DFT results

| Formula | Symmetry | Case | Theory | Remark | Result |
|---|---|---|---|---|---|
| bare C54-TiSi2(001) | - | F atom (bonded to C; one of 3 alike) of intact adsorbed CF3COOH, coverage 0.64 per nm² | RPBE ΔSCF on r2SCAN+rVV10 geometries | its lab check passed, but had no case like this; the thin slab distorts; the surface is metastable, as it has a lower form | core-level F 1s binding energy (from the Fermi level, calibrated to one measured line) 688.42 eV |
| gas-phase reaction RuO4 + Si(OOH)(OSiH3)3 → RuO3(OOSi(OSiH3)3)(OH) | - | second reactant: a molecular model of a hydroperoxide; surface modeled: silica | ωB97X-D3(BJ) | a species has a lower, rearranged form | Hirshfeld charge on the Ru in the product 1.03 e |
| monoclinic ZrO₂ | P2₁/c | Fe_Zr defect, charge +1, spin 5/2, about C1 symmetry, nucleus: O with 1 Fe at 1.97 Å and 3 Zr at 2.21 to 2.36 Å, 1.97 Å from the atom with the most spin | HSE06 | - | principal ¹⁷O hyperfine value (smallest in size) 0.20 MHz; principal ¹⁷O hyperfine value (middle in size) -3.83 MHz; principal ¹⁷O hyperfine value (largest in size) -5.20 MHz; core-polarization part of the isotropic ¹⁷O hyperfine coupling -0.15 MHz |
| 4H-SiC | - | Cᵢ–P_Si, 4H polytype, charge +1, spin 1, on the hexagonal site of Si, about Cs symmetry, nucleus: C with 4 Si at 1.84 to 1.90 Å, 3.67 Å from the atom with the most spin, mean of 2 alike | HSE06 | - | principal ¹³C hyperfine value (smallest in size) 12.1 MHz; principal ¹³C hyperfine value (middle in size) 12.1 MHz; principal ¹³C hyperfine value (largest in size) 17.1 MHz; core-polarization part of the isotropic ¹³C hyperfine coupling -1.20 MHz |
| interstitial O near the interface of amorphous HfO2 on amorphous In3GaZn2O8 | - | 5.8 Å into the amorphous In3GaZn2O8 from interface 2, bonded to 1 O at charge +2, bonded to 1 Ga + 2 In + 1 Zn at charge -2 | HSE06 | one site in one model; the defect moves or rebonds away from this site | net spin moment (charge state +2) 2 μB; length of the O atom's shortest bond, to O (charge state +2) 1.191 Å; intrinsic atomic orbital (IAO) charge of the O atom (charge state +2) 0.05 e; largest Hirshfeld spin of one atom, on O (charge state +2) 0.96 μB |
| Au | Fm3̄m | Hf_Au defect | RPBE + defect scattering theory | - | residual resistivity in the dilute limit 9.68 μΩ cm per at.% |
| an O vacancy with added 2 H near the interface of amorphous SiO2 on amorphous InGaZnO4 | - | 5.6 Å into the amorphous SiO2 from interface 1 | HSE06 | one site in one model; the passivant doesn't stay bonded at the defect; includes a wider rearrangement of the stack; an unsure charge correction; not checked against measurements | binding energy (positive if bound) relative to 2 free H atoms (Fermi level at the VBM of amorphous InGaZnO4) 10.78 eV; binding energy (positive if bound) relative to 2 free H atoms (Fermi level at mid-gap of amorphous InGaZnO4) 8.16 eV; binding energy (positive if bound) relative to 2 free H atoms (Fermi level at the CBM of amorphous InGaZnO4) 5.53 eV |
| SiCl₃(ads) → SiCl₂(ads) + Cl(ads) on the Mo(111) surface | - | - | harmonic transition-state theory on r2SCAN+rVV10//rev-vdW-DF2 | the same calculation in rev-vdW-DF2 missed its lab check on barriers; further bonds break past the saddle | log10 of the forward rate constant in s⁻¹ (200 °C) 9.9; log10 of the forward rate constant in s⁻¹ (300 °C) 10.4; log10 of the forward rate constant in s⁻¹ (400 °C) 10.8; log10 of the backward rate constant in s⁻¹ (300 °C, per site at unit coverages) 3.4 |
| gas-phase dissociative electron attachment e⁻ + AlCl2(NHMe) → AlCl(NHMe) + Cl⁻ | - | - | B2GP-PLYP-D3(BJ)//ωB97X-D3(BJ) | not checked against measurements | thermochemical threshold energy at 0 K 1.53 eV |
| adsorbed atomic fluorine on (0001)-oriented Ru bearing a complete hydrogen adlayer in fcc hollows | - | areal density of adsorbates: 0.99 nm⁻² | r2SCAN+rVV10 | at best metastable, as a reacted form is lower in r2SCAN+rVV10 | net Bader charge on the adsorbate -0.64 e; work function change on adsorption 0.49 eV; magnitude of the adsorbate's Hirshfeld spin moment 0.00 μB |
| amorphous 5:1:6 indium-gallium-zinc oxide | - | O vacancy (charge +1; the missing O was bonded to 4 In; nearest metals In at 1.7 Å, In at 2.2 Å, In at 2.3 Å, In at 2.4 Å and Zn at 3.7 Å) | HSE06 | not checked against measurements; a learned potential made the glass; it may ionize in a larger cell | energy relative to the mean of the two neighbouring charge states (positive if this form is never stable) 0.65 eV |
| the reaction AlH3(N(CH3)3)* → AlH3* + N(CH3)3* on Al-terminated θ-CuAl2(001) precovered with 15.7 Al per nm² | - | 1.46 nm² cell | optB88-vdW//rev-vdW-DF2 | the same calculation in rev-vdW-DF2 missed its lab check on clean surfaces' barriers; the barrier may be too high, as the path starts above the reactants' lowest state; only an estimate, as no saddle converged | activation barrier from the adsorbed reactant 0.87 eV; energy of the transition state relative to the gas-phase reactant -0.25 eV; energy of the transition state less that on the clean surface, both relative to the gas 0.67 eV |